First-principles data

At the r2SCAN level, SnKS3 (space group P-1, #2) (-4.5% biaxial strain in the (001) plane, other dimensions held) shows a total energy per atom referenced to zero strain of 20.06 meV/atom and a mean in-plane normal stress in the tension-positive convention of -2.787 GPa.
According to TPSS, ordered Mg0.5Cd0.5S (space group P-4m2, #115) (-3.6% biaxial strain in the (001) plane) has a total energy per atom referenced to zero strain of 10.19 meV/atom and a mean in-plane normal stress in the tension-positive convention of -1.907 GPa.
According to PBEsol, BiYNa2Te3Se (space group Pm, #6) (+2% biaxial strain in the (010) plane, other dimensions held) has a total energy per atom referenced to zero strain of 5.228 meV/atom and a mean in-plane normal stress in the tension-positive convention of 1.325 GPa.
At the AM05 level, BaLaNO (space group R3m) (+1.5% biaxial strain in the (10-10) plane) shows a total energy per atom referenced to zero strain of 3.712 meV/atom and a mean in-plane normal stress in the tension-positive convention of 2.087 GPa.